Calculated properties

formula & space group & case & functional & mean transverse strain [%] \\
\hline
SrCa3Hg2Sn2 & P-4m2 & -1.5% uniaxial strain along [001] & PBE & 0.264 \\
t-SnBaF4 & - & +2% uniaxial strain parallel to [110] & PBE+D3(BJ) & -0.819 \\
In$_{3}$GaTe$_{2}$Se$_{2}$ & P3m1 & +1% [1$\bar{1}$00] uniaxial strain & r²SCAN+D3(BJ) & -0.254 \\
GeSi$_{13}$ & R3m & -1% [1$\bar{1}$00] uniaxial strain & PBE & 0.202 \\
TiCoNiSi$_{6}$ & P3m1 & +1% [1$\bar{1}$00] uniaxial strain & PBEsol & -0.340 \\
NbMoSSe3 & P3m1 & -1% uniaxial strain along [1-100] & PBE+D3(BJ) & 0.207 \\
rutile GeO$_{2}$ & - & +1.5% [001] uniaxial strain & PBEsol & -0.530 \\
Zr$_{2}$WSiO$_{8}$ & R3m & +0.75% [0001] uniaxial strain & r2SCAN & -0.342 \\